Calculated properties

Calculations on Cu4CdHgSn2Te8 (Amm2) with HSE06 (remark: doubtful: it includes the strain energy of another functional's geometry) yield a formation energy from the elements of -0.3 eV atom⁻¹.

With PBEsol, we obtain for Cl5GaNa4 (C2/m) (ε_biax = +1% in the (001) plane) (remark: doubtful) a me* of 0.85 m_0.